We ran PET-MAD-S 1.6 (machine-learned potential) on orthorhombic TiO₂ (Pca2₁) (at a pressure of 10 GPa) and found that its enthalpy relative to the P21/c phase is 34.94 meV/atom.